Within r2SCAN+rVV10, vacancy-compensated Al-doped ZrO2 in the antipolar Pbca structure, 12.5% Al on cation sites, 3.12% V_O on O sites (epitaxially strained to the (001) plane of the polar phase at -2% biaxial strain, in its own lowest-energy orientation, single Zr28Al4O62 SQS) is found to have a Q_Bader(Al), mean of 2.59 e, a Q_Bader(Zr), mean of 2.68 e and a Q_Bader(O), mean of -1.38 e.
a free-standing (010) slab of polar orthorhombic (Pca21) HfO2 with 6 cation layers (polar axis ∥ c, double-sided NH3 adsorption at 2 per 26 Å² per face) was studied in one-shot HSE06 on r2SCAN+rVV10 orbitals and geometries (remark: not checked against measurements; the bare film is only metastable; sensitive to the arrangement of H), where its ionization energy shift with respect to the bare film (referenced to the bulk band edge, average of both faces) equals -3.34 eV.
Within r2SCAN+rVV10, an antiparallel bilayer of MgCl2 on PtS2 with its upper layer shifted 5/6 of the cell's long diagonal from AbC CbA stacking (strain-matched to a common lattice, stacking letters run upward with anion sites capitalized, AbC AcB falls at 1/3) (remark: not checked against measurements) is found to have a total energy relative to the AbC AcB stacking of 35.02 meV per unit cell, a d_int (distance between the layers' facing atomic planes) of 3.480 Å and an electrostatic potential of the top vacuum region relative to the bottom one of 90.2 mV.
Within GGA-PBEsol, the band of the rock of CH3 bonded to C (mixed with the C-C stretch of CH3 bonded to C; the lower in wavenumber of 2 such; one mode per cell) at the reacting site before the step O-H* + O-SiH2(NEt2)* → (O)2SiH2* + HNEt2 (earlier: SiH2(NEt2)2 binds at O-H and loses NEt2 as HNEt2) on amorphous InGaZnO4 surface model (OH coverage = 6.9 nm⁻²) (simulation cell of 1.2 nm²) (remark: not checked against measurements; one small patch, and a learned potential made the glass; rough, from few k-points) is found to have an IIR per cell (in-plane, x + y) of 0.0 km/mol.
Within r²SCAN, CuAl2 (θ phase) (211) twin boundary with Ge on Al sites (energetically preferred site, 0.74 nm² of boundary area per solute atom) is found to have a smallest Ge-Cu spacing around the Ge solute of 2.46 Å, a smallest Ge-Al spacing around the Ge solute of 2.66 Å, a net atomic charge of the Ge solute (Bader) of -1.08 e and a Voronoi polyhedral volume of the Ge solute atom of 15.4 Å3.
Within G0W0@ωB97X-D3(BJ)//ωB97X-D3(BJ), gaseous Mo(cod)(CO)3 (name: tricarbonyl(1,5-cyclooctadiene)molybdenum) (remark: not checked against measurements) is found to have an EB of occupied level 19 (numbered from the HOMO, degenerate levels grouped) of 17.7 eV, an EB of occupied level 20 (numbered from the HOMO, degenerate levels grouped) of 17.7 eV, an EB of occupied level 21 (numbered from the HOMO, degenerate levels grouped) of 17.9 eV, an EB of occupied level 22 (numbered from the HOMO, degenerate levels grouped) of 18.6 eV, an EB of occupied level 23 (numbered from the HOMO, degenerate levels grouped) of 20.0 eV and an EB of occupied level 24 (numbered from the HOMO, degenerate levels grouped) of 22.0 eV.
Within HSE06 on r2SCAN geometries, an O atom (bonded to 4 In at 2.15 to 2.34 Å) in amorphous-phase In2O3 (pristine structure from quench run 5) (remark: such values missed their lab check; a learned potential made the glass) is found to have a ¹⁷O C_Q of -3.31 MHz.
Within rev-vdW-DF2, the reaction Ni(dmap)2* → Ni(dmap)* + dmap* on Al-terminated NiAl(100) (dmap: 1-dimethylamino-2-propoxide) (remark: this method missed its lab check; a bond is so stretched that an adsorbate may be little more than its pieces) is found to have an activation barrier relative to the adsorbed reactant of 0.18 eV.